Calculated properties

low-density amorphous structure of InGaZnO4 at 5.24 grams per cubic centimetre, O vacancy (charge +1; the missing O was bonded to 2 In and 2 Zn; nearest metals In at 1.8 Å, In at 2.1 Å, Zn at 2.2 Å, Zn at 2.3 Å and Ga at 3.4 Å)
functional: HSE06
remark: not checked against measurements; a learned potential made the glass
energy with respect to the mean of the two adjacent charge states (positive means this state is never stable): 0.61 eV